{"formula": "LaCuGe", "sg": "P-6m2", "xc": "PBEsol+SOC", "lowest optical phonon at the zone centre (negative if imaginary) [cm⁻¹]": 101.2}
{"formula": "Nb2GeO6", "sg": "#15", "xc": "GW (G0W0 from HSE06)", "computed smallest direct gap [eV]": 3.522}